C₆H₁₈N₈O₆S₂ (P1̄, triclinic) by r²SCAN+rVV10 shifted to the HSE06 gap -> refractive index at 589 nm for light polarized at 26° to a 1.58, principal refractive index at 589 nm (26° from b) 1.80, n (λ = 589 nm, E at 40° to c) 1.93
CaCo(AsO₄)F (C2/c, monoclinic) by r²SCAN+U shifted to the HSE06 gap -> RI (λ = 589 nm, ⊥ ab plane) 1.77, a-axis refractive index at 589 nm 1.78, index of refraction for b-polarized light (589 nm) 1.81
CaMg₁₄TiO₁₆ (Pmmm, orthorhombic) by r²SCAN+U shifted to the HSE06 gap -> a-axis refractive index at 589 nm 1.80, index of refraction for b-polarized light (589 nm) 1.78, refractive index n in the crystallographic c direction at λ = 589 nm 1.81
TiI2Cl (Cmcm) by r²SCAN+U+rVV10 shifted to the HSE06 gap -> a-axis refractive index at 589 nm 2.46, index of refraction for b-polarized light (589 nm) 2.23, refractive index n in the crystallographic c direction at λ = 589 nm 2.57
LiTl₂PaSe₄ (P2/m, monoclinic) by r²SCAN shifted to the HSE06 gap + SOC -> refractive index at 589 nm for light polarized at 30° to a 2.97, index of refraction for b-polarized light (589 nm) 3.10, n (λ = 589 nm, E at 13° to c) 3.49
CaZrTeO₆ (P312, trigonal) by r²SCAN shifted to the HSE06 gap -> n(E ⊥ c) at 589 nm 1.93, refractive index n in the crystallographic c direction at λ = 589 nm 1.81
E-type Gd₂Si₂O₇ (Pnma, orthorhombic) by r²SCAN shifted to the HSE06 gap -> a-axis refractive index at 589 nm 1.74, index of refraction for b-polarized light (589 nm) 1.75, refractive index n in the crystallographic c direction at λ = 589 nm 1.74
Ba2InUO6 (I4/m) by r²SCAN+U shifted to the HSE06 gap -> n(E ⊥ c) at 589 nm 2.03, refractive index n in the crystallographic c direction at λ = 589 nm 2.05
CuZnP₂O₇ (P1̄, triclinic) by r²SCAN shifted to the HSE06 gap -> refractive index approximately perpendicular to (001) at a wavelength of 589 nm 1.64, refractive index at 589 nm for light polarized at 8° to a 1.74, principal refractive index at 589 nm (3° from b) 1.74
LiInSe₂ (R3̄m, rhombohedral) by r²SCAN shifted to the HSE06 gap -> n(E ⊥ c) at 589 nm 3.00, refractive index n in the crystallographic c direction at λ = 589 nm 2.92 [observed: LiInSe2 (Pna21): refractive index = 2.3818 (single crystal, at 650 nm, least principal value, as-grown crystal, n_X), refractive index = 2.2913 (single crystal, at 2000 nm, middle principal value, as-grown crystal, n_Y)]
CsRbTlCl3 (P21/m) by r²SCAN+rVV10 shifted to the HSE06 gap -> index of refraction for b-polarized light (589 nm) 1.75, n(589 nm) nearly ⊥ bc 1.77, n (λ = 589 nm, E at 9° to c) 1.78
KLiAgBr3 (P21/m) by r²SCAN+rVV10 shifted to the HSE06 gap -> refractive index at 589 nm for light polarized at 38° to a 1.83, n (λ = 589 nm, E at 20° to c) 1.85, index of refraction for b-polarized light (589 nm) 1.86